gadolinium rhenium oxide (Gd3ReO8) (P21/c) by r²SCAN → nearest-neighbour bond length d(Re–O) 1.80 Å, nearest-neighbour bond length d(Gd–O) 2.21 Å
ordered TiGa0.2Al0.8 (P4/mmm) by r²SCAN → nearest-neighbour bond length d(Ti–Ga) 2.79 Å, distance between nearest aluminum atoms 2.81 Å, distance between nearest titanium atoms 2.81 Å
intermetallic CaPtGa3 (Cmcm) by r²SCAN → nearest-neighbour bond length d(Pt–Ga) 2.43 Å, nearest-neighbour bond length d(Ca–Ga) 3.13 Å
intermetallic Pd4AgAu3 (P2/m) by r²SCAN → distance between nearest palladium atoms 2.75 Å, nearest-neighbour bond length d(Pd–Au) 2.80 Å, nearest-neighbour bond length d(Ag–Au) 2.84 Å
PbSiSe3 (C2/m) by r²SCAN+rVV10 → nearest-neighbour bond length d(Si–Se) 2.22 Å, nearest-neighbour bond length d(Pb–Se) 2.90 Å
Sr2Pb2SmCu3O8 (P4/mmm) by r²SCAN → nearest-neighbour bond length d(Cu–O) 1.84 Å, nearest-neighbour bond length d(Pb–O) 2.15 Å, nearest-neighbour bond length d(Sm–O) 2.44 Å, nearest-neighbour bond length d(Sr–O) 2.57 Å
cesium potassium tin fluoride (CsKSnF4) (I4mm) by r²SCAN+rVV10 → nearest-neighbour bond length d(Sn–F) 2.10 Å, nearest-neighbour bond length d(K–F) 2.48 Å, nearest-neighbour bond length d(Cs–F) 3.05 Å
intermetallic Zr3Mn (P4/mmm) by r²SCAN → nearest-neighbour bond length d(Zr–Mn) 2.96 Å, distance between nearest zirconium atoms 3.17 Å
rubidium sodium gallium fluoride (Rb2NaGaF6) (Fm-3m) by r²SCAN → nearest-neighbour bond length d(Ga–F) 1.90 Å, nearest-neighbour bond length d(Na–F) 2.29 Å, nearest-neighbour bond length d(Rb–F) 2.97 Å
Fe2PoCl8 (C2/m) by r²SCAN+U+rVV10 → nearest-neighbour bond length d(Fe–Cl) 2.19 Å, nearest-neighbour bond length d(Po–Cl) 2.62 Å
intermetallic TiVCrMn (P4mm) by r²SCAN → nearest-neighbour bond length d(V–Cr) 2.56 Å, nearest-neighbour bond length d(V–Mn) 2.57 Å, nearest-neighbour bond length d(Ti–Cr) 2.67 Å
Tl3CeSc2S6 (C2/m) by r²SCAN+rVV10 → nearest-neighbour bond length d(Sc–S) 2.60 Å, nearest-neighbour bond length d(Ce–S) 2.81 Å, nearest-neighbour bond length d(Tl–S) 3.10 Å
Cu2NpRuO8 (Cmmm) by r²SCAN → nearest-neighbour bond length d(Ru–O) 1.81 Å, nearest-neighbour bond length d(Cu–O) 1.92 Å, nearest-neighbour bond length d(Np–O) 1.93 Å
sodium indium gallium iodide (NaInGa2I4) (P2/m) by r²SCAN+rVV10 → nearest-neighbour bond length d(Ga–I) 3.22 Å, nearest-neighbour bond length d(Na–I) 3.26 Å, nearest-neighbour bond length d(In–I) 3.37 Å
Nb2RuZn3 (P63/mmc) by r²SCAN → distance between nearest zinc atoms 2.43 Å, nearest-neighbour bond length d(Ru–Zn) 2.57 Å, nearest-neighbour bond length d(Nb–Ru) 2.89 Å
intermetallic TaVWMo3 (P21/m) by r²SCAN → distance between nearest molybdenum atoms 2.65 Å, nearest-neighbour bond length d(V–Mo) 2.67 Å, distance between nearest tungsten atoms 2.69 Å, nearest-neighbour bond length d(Ta–W) 2.74 Å
RbKTe (F-43m) by r²SCAN+rVV10 → nearest-neighbour bond length d(K–Te) 3.60 Å, nearest-neighbour bond length d(Rb–Te) 3.60 Å
Tl4Mn3Cl10 (I4/mmm) by r²SCAN+U+rVV10 → nearest-neighbour bond length d(Mn–Cl) 2.47 Å, nearest-neighbour bond length d(Tl–Cl) 3.12 Å
Li7Co3Mn2O12 (C2/m) by r²SCAN+U → nearest-neighbour bond length d(Mn–O) 1.90 Å, nearest-neighbour bond length d(Co–O) 1.92 Å, nearest-neighbour bond length d(Li–O) 2.02 Å
NbTeS4 (P-1) by r²SCAN+rVV10 → distance between nearest sulfur atoms 2.04 Å, nearest-neighbour bond length d(Te–S) 2.45 Å, nearest-neighbour bond length d(Nb–S) 2.56 Å
intermetallic MoRh4Ir (Cmmm) by r²SCAN → nearest-neighbour bond length d(Mo–Rh) 2.66 Å, nearest-neighbour bond length d(Rh–Ir) 2.66 Å
SrAg(CO3)2 (C2/c) by r²SCAN → nearest-neighbour bond length d(C–O) 1.27 Å, nearest-neighbour bond length d(Ag–O) 2.15 Å, nearest-neighbour bond length d(Sr–O) 2.43 Å
Tl2Cu3(AsF6)F6 (R-3m) by r²SCAN+rVV10 → nearest-neighbour bond length d(As–F) 1.74 Å, nearest-neighbour bond length d(Cu–F) 1.93 Å, nearest-neighbour bond length d(Tl–F) 2.66 Å
Ca2GeN2 (Cmce) by r²SCAN → nearest-neighbour bond length d(Ge–N) 1.85 Å, nearest-neighbour bond length d(Ca–N) 2.39 Å